DFT results

- La2Pd2GeAs (P-6m2): PBEsol in-plane ρλ product 19.97 10⁻¹⁶ Ω m², c-axis resistivity–mean free path product 23.91 10⁻¹⁶ Ω m², Poisson's ratio (Voigt–Reuss–Hill average) 0.339, vL (polycrystal) 4.241 km/s, transverse sound velocity vt of the polycrystalline aggregate 2.091 km/s, Debye temperature from elastic constants 249.4 K
- LaCuAl3 (I4mm), on the lattice of LaAuAl3: SOGGA c-axis resistivity–mean free path product 25.14 10⁻¹⁶ Ω m²
- BaPdZn2Ge (Imm2), at 2 GPa: BEEF-vdW calculated E_gap 0.00 eV
- LuBS3 (C2/m): r2SCAN+D3(BJ)-ATM+SOC effective mass of electrons 0.84 m0
- ZnIn2SnN4 (I-42m): SOGGA mean atomic volume 14.3 Å3/atom
- Cs3SbTe3 (R3m): LDA mean atomic volume 42.3 Å3/atom
- CsKPdCl4 (Pmmm), +3% biaxial strain in the (001) plane, other dimensions held: r²SCAN strain energy per atom 5.339 meV per atom, average in-plane stress (σxx + σyy)/2 (tensile > 0) 0.784 GPa
- CaRhO6Cl (P312): PBEsol (remark: doubtful) ε(0) 19.6
- γ′-tetranickel nitride, -0.8% biaxial strain in the (001) plane: LDA net magnetization 0.21 Bohr magnetons per atom
- Cd2NF (I4_1/amd): MS0 DOS within ~0.2 eV of EF 0.088 states/eV per atom
- CsPbIrH6 (P3m1): r²SCAN (remark: without LO-TO splitting) highest optical phonon frequency at Γ 2068 cm⁻¹
- YPt4In (F-43m): r²SCAN DOS within ~0.2 eV of EF 0.534 states/eV per atom, ħω_p (directional average) 3.642 eV, orientation-averaged ρλ product 15.27 10⁻¹⁶ Ω m²
- PdNiP (P-62m): HSE06 DOS within ~0.4 eV of EF 0.333 states/eV per atom
- Cs2KCu3As2 (R-3m): HSE06 calculated E_gap 2.05 eV
- spinel cadmium aluminate, +1.5% shear strain between [110] and [001]: r²SCAN ε(0) 9.2
- Ga3AlAs4 (Cm), on the lattice of Ga3AlP4: HSE06 calculated E_gap 0.67 eV; vs experimental value: Ga0.75Al0.25As (alloy, F-43m): band gap 1.81 eV (film, 300 K, direct, reflectivity)
- MnFeCo6B4 (Amm2): PBEsol mean atomic volume 8.5 Å3/atom
- AlB2-type magnesium diboride, -3% uniaxial strain along [11-20]: HSE06 (remark: doubtful) strain energy per atom 10.32 meV per atom
- Pt2CuZn5 (I4/mmm): r²SCAN phonon-limited in-plane resistivity ρab at 300 K 10.49 μΩ·cm, phonon resistivity ρph parallel to c at T = 300 K 8.555 μΩ·cm, λe-ph 0.418, mean free path of electrons at 300 K 9.842 nm
- TaV5 (Cmmm): PBEsol (remark: without LO-TO splitting) highest optical phonon frequency at Γ 245 cm⁻¹
- AlB4N3P2 (Imm2): GFN1-xTB (tight binding) mean atomic volume 9.6 Å3/atom
- chalcopyrite CuInSe2 (I-42d), -0.8% uniaxial strain along [110]: r2SCAN+D3(BJ)-ATM (remark: doubtful: the gap is so narrow that the bands may be crossed or inverted) calculated minimum direct band gap 0.027 eV; vs experimental value: unstrained CuInSe2 (chalcopyrite, I-42d): band gap 1.04 eV (300 K)
- Sr3CaBr8 (I4/mmm): HSE06 lattice constant a 7.350 Å, c 14.70 Å, mass density 3.942 g/cm³, mean nearest-neighbour distance 3.149 Å, d_min(Br–first shell) 3.133 Å, largest Br–ligand distance in the first coordination shell 3.734 Å
- Mn2OsSn (F-43m), on the lattice of Mn2FeSn: HSE06 net magnetization 2.03 Bohr magnetons per atom
- Ag2NiGeS4 (I-4): HSE06 net magnetization 0.25 Bohr magnetons per atom
- magnesium metasilicate (R3c), at 1.5 GPa: HSE06+BSE binding energy Eb of the lowest-energy direct exciton 0.574 eV, lowest bright exciton energy 7.115 eV, RI at 589 nm (incl. excitons) 1.813; vs experimental value: MgSiO3 (clinoenstatite, P21/c) at ambient pressure: refractive index 1.66 (at 589 nm)
- NaTbO2 (I41/amd), +1% biaxial strain in the (001) plane: HSE06 net magnetization 1.50 Bohr magnetons per atom
- ZrTiNb2N2 (Pm), on the lattice of ZrTiMo2N2: PBEsol λe-ph 0.264, mean free path of electrons at 300 K 7.548 nm
- CuAl5 (P2/m), on the lattice of AgAl5: MS2 DOS within ~0.2 eV of EF 0.383 states/eV per atom
- Tl2HSCl (P4mm): r2SCAN+SOC formation energy per atom -0.56 eV per atom
- H4GeNCl3 (R3): PBEsol+D3(BJ) lowest ω_opt(Γ) (< 0 if imaginary) 57.40 cm⁻¹
- BaPbW2O6 (Fm-3m): MS0 DOS within ~0.4 eV of EF 0.382 states/eV per atom